Calculated properties

Calculations on an unsupported r-HfO2(111) film (R3, 5 cation layers) (indexed with a = 5.1 Å, b = 5.1 Å, c = 5.1 Å, no adsorbates, positive and negative faces defined by the polarization of the unrelaxed slab) with r2SCAN+rVV10 (remark: not checked against measurements; the film left that phase as it relaxed, and what it became depends on the search) yield a half the slab's total excess 2D stress along the 7.13 Å lattice vector (tensile positive) of 2.26 N/m, a half the slab's total excess 2D stress perpendicular to the 7.13 Å lattice vector (tensile positive) of -1.12 N/m and an excess shear stress per face along the 7.13 Å cell edge (absolute value) of 0.04 N/m.